When NiSeO4 [Cmcm] is calculated with r2SCAN+U, the MFP above which phonons contribute half of κL at 300 K from the Boltzmann transport equation with r²SCAN+U is 38.4 nm and the four-phonon scattering fraction for heat-carrying modes at 300 K from the Boltzmann transport equation with r2SCAN+U is 4.0 %.

When TiRuSi (121) [Ima2] is calculated with r2SCAN, the surface energy σ is 2.52 J/m².

We ran r2SCAN+rVV10 on Hg3Te2Se [Imm2] and found that its magnetic moment per atom is 0.00 μB/atom.

When Rb₂BaOsO₆ [R3̄] is calculated with r2SCAN, the B0 is 63 GPa.

We ran HSE06 on CuBe₂GaTe₄ [I4̄2m] and found that its calculated band gap is 1.61 eV.

We ran r2SCAN, for the best-conducting or the mean polarisation on Fe₈Ga [I4/mmm] (remark: above a zero of ε1 at 3.21 eV that is too damped to count) and found that its lowest plasmon energy (best-conducting or mean polarization) is 16.19 eV.

We ran Boltzmann equation in r2SCAN+rVV10 on HgZnSn₂As₄ [I4̄] (remark: without scattering by electrons) and found that its highest-to-lowest directional ratio of lattice thermal conductivity κl at 300 K obtained by solving the BTE with r2SCAN force constants is 1.09, its lowest directional κL at 300 K (r2SCAN, phonon BTE) is 3.93 W/m-K and its direction-averaged lattice thermal conductivity κL at 300 K from dispersion-corrected r2SCAN is 4.16 W/m-K.

When PtAg2 [P-3m1] is calculated with r2SCAN, intrinsic part, bands filled at 300 K, the SHC for spin along the spin-current direction (r2SCAN) is 209 ħ/e S/cm and the σSH (r2SCAN) is 559 ħ/e S/cm.

We ran r2SCAN+rVV10 on the (211) surface of In2TeS2 [I41md] (remark: may be polar) and found that its surface energy σ is 0.60 J/m².

We ran r2SCAN on K₄CdO₃ [Cc] and found that its calculated direct gap Eg^dir is 1.51 eV.

When La₃SbO₇ (110) [Cmcm] is calculated with r2SCAN, the surface energy σ is 1.09 J/m².

We ran r2SCAN, with independent particles on MnFe₅Al₆ [P4/mmm] and found that its film extinction coefficient at 193 nm is 2.53, its film n at 193 nm is 1.66 and its absorber thickness for OD = 3 at λ = 193 nm is 42 nm.

We ran r2SCAN+rVV10 on Mg₃Te₂Se [Cc] and found that its BTE-calculated LTC along the a axis at 300 K using r2SCAN is 8.91 W/m-K, its lattice contribution to the thermal conductivity along b at 300 K (Boltzmann transport, r2SCAN meta-GGA) is 7.84 W/m-K, its lattice contribution to the c-axis thermal conductivity at 300 K from Boltzmann transport theory at the r2SCAN level is 9.05 W/m-K, its phonon mean-free-path at a normalised accumulated thermal conductivity of 0.5 at 300 K (Peierls–Boltzmann equation, r²SCAN) is 123.3 nm, its isotope-pure κph at T = 300 K, averaged over directions (BTE, r2SCAN) is 8.91 W/m-K and its four-phonon scattering rate of heat-carrying phonons normalized to their total rate at 300 K (Boltzmann equation, r2SCAN functional) is 15.2 %.

When SrNdAlO₄ (110) [I4mm] is calculated with r2SCAN, the surface energy σ is 1.41 J/m².

We ran linear response in r2SCAN on YCu6In6 [Immm] and found that its r2SCAN electron-phonon coupling constant λ including any spin-orbit correction is 0.23.

When Ag₆MoCl₁₂ (011̄2) [R3̄] is calculated with r2SCAN, the work function is 6.53 eV.

When Hg₂SnS₄ [I4̄2m] is calculated with r2SCAN+rVV10, the B0 is 32 GPa.

When Hf3SnN [Cmcm] is calculated with r2SCAN, the width of the photon-energy range with indefinite permittivity is 0.00 eV, the chroma is 8, the L* colour parameter is 75.5, the colour coordinate a* is 1, the colour coordinate b* is 8 and the lowest of the three principal plasma energies is 2.27 eV.

We ran r2SCAN on Ca₃Ag₂Sn₃ [Cmcm] and found that its calculated density is 5.49 g/cm³, its energy above the convex hull of competing phases is 29 meV per atom, its cohesive energy of the solid is 3.30 eV atom⁻¹ and its total density of states (TDOS) at EF is 0.38 per eV per atom.

When Ag₃TaS₄ [P4̄3m] is calculated with HSE06, the calculated band gap is 2.71 eV.

We ran r2SCAN on Zn3BeS4 [R3m] and found that its V/N is 18.3 A^3/atom.

When W2SeS3 [P3m1] is calculated with HSE06, the calculated direct gap Eg^dir is 1.89 eV.

When Mg₂In₆Sn (111) [P1̄] is calculated with r2SCAN, the surface energy σ is 0.40 J/m².

When Pb(OH)Cl (203̄) [C2/m] is calculated with r2SCAN+rVV10, the surface energy σ is 0.33 J/m².